Simulation summary

DFT-HSE06 run on substitutional O at the S site in a freestanding 2H-MoS2 monolayer under a tensile biaxial strain of 4% (remark: a lower bound, as the guest's own compounds aren't counted; not checked against measurements) finished: neutral-state formation energy, Mo-rich, relative to O2 gas for O = -1.88 eV, neutral-state formation energy, S-rich, relative to O2 gas for O = -0.49 eV
rev-vdW-DF2 run on interstitial vanadium inside the layer in free-standing monolayer 2H-WSe2 (remark: the same atoms are lower as another defect; not checked against measurements) finished: E_f(q = 0), μ_V = μ(bcc V) = 3.40 eV